crystal, case, theory, remark, result
amorphous SiO₂ film surface with an areal OH density of 4.1/nm², "reaction Ru(tmm)(CO)3 → Ru(tmm)(CO)2* + CO (Ru(tmm)(CO)3 = tricarbonyl(trimethylenemethane)ruthenium) at a full inhibitor layer of butyl(dimethylamino)dimethylsilane (bound by SiMe2(nBu)(NMe2) + H* → SiC6H15* + C2H7N; 2.1 per nm²), less one molecule per cell,, 1.45 nm² cell", HSE06-D3(BJ)//r2SCAN+rVV10, not checked against measurements; one patch of a glass that a learned potential made; the slab has a lower form, "transition-state energy (relative to the separated reactants) 1.17 eV; activation barrier (from the adsorbed state) 1.90 eV; shift of the transition-state energy by the inhibitor (inhibited less uninhibited surface, each at its best site) 0.23 eV; reaction energy (from the separated reactants to the adsorbed products) 0.80 eV; reaction energy (from the separated reactants to the separated products) 1.00 eV"
"Ru (0001), bare", "reaction AlMe2(OiPr) → AlMe(OiPr)* + Me* (AlMe2(OiPr) = isopropoxodimethylaluminium) at a full inhibitor layer of aniline (bound by aniline → C6H6N* + ½ H2; 1.9 per nm²), less one molecule per cell,, 1.57 nm² cell", r2SCAN+rVV10, "not checked against measurements; from a constrained structure, not a true saddle", transition-state energy (relative to the separated reactants) -2.59 eV